Crystal, System, Method, Remark, XPS chemical shift ΔEb of the Zn 2p level relative to its mean in the defect-free film [eV]
Ga-Zn-O in the amorphous phase (Ga:Zn at. ratio 1:5), "Zn atom (neighbours O at 1.92, 1.94, 1.96 and 2.05 Å; nearest metal Ga at 2.73 Å), defect-free, quenched sample 6", HSE06 ΔSCF on r2SCAN geometries, not checked against measurements; a learned potential made the glass, 0.15
amorphous InGaZnO₄ (a-InGaZnO₄), "Zn atom (neighbours O at 1.96, 2.12 and 2.15 Å; H at 1.78 Å; nearest metal Zn at 2.51 Å; 1.56 Å from the defect) at an O vacancy holding one H (charge -1; as H on metal; the missing O was bonded to 1 Ga and 3 Zn; nearest metals Zn at 1.6 Å, Zn at 1.8 Å, Ga at 1.9 Å, Zn at 2.0 Å and In at 3.4 Å)", HSE06 ΔSCF on r2SCAN geometries, "not checked against measurements; a learned potential made the glass; metals trap two of the electrons, and in HSE06 such forms are almost never as stable as charge +1; without the cell's charged background, about 0.2 eV higher per unit of positive charge", -0.01
In-Zn-O in the amorphous phase (In:Zn at. ratio 1:3), "Zn atom (with a share of the trapped electrons; neighbours O at 1.97, 2.04 and 2.36 Å; nearest metal Zn at 2.51 Å; 1.59 Å from the defect) at an O vacancy with one H 2.2 Å away (charge -1; as H on metal; the missing O was bonded to 1 In and 3 Zn; the metals nearest to the vacant site are Zn at 1.6 Å, In at 1.9 Å, Zn at 2.1 Å, Zn at 2.2 Å and Zn at 3.2 Å)", HSE06 ΔSCF on r2SCAN geometries, "not checked against measurements; a learned potential made the glass; the structure isn't a minimum in HSE06; it may ionize in a larger cell; metals trap two of the electrons, and in HSE06 such forms are almost never as stable as charge +1; without the cell's charged background, about 0.2 eV higher per unit of positive charge", 0.19
amorphous Ga-Zn oxide (Ga:Zn = 5:1), "Zn atom (neighbours O at 1.93, 1.95 and 1.97 Å; H at 1.64 Å; nearest metal Ga at 2.92 Å; 1.64 Å from the defect) at an O vacancy with one H 2.2 Å away (charge -1; as H on metal; the missing O was bonded to 2 Ga and 1 Zn; the metals nearest to the vacant site are Ga at 1.4 Å, Ga at 1.6 Å, Zn at 2.4 Å, Ga at 2.7 Å and Zn at 3.1 Å)", HSE06 ΔSCF on r2SCAN geometries, "not checked against measurements; a learned potential made the glass; metals trap two of the electrons; without the cell's charged background, about 0.2 eV higher per unit of positive charge", -0.22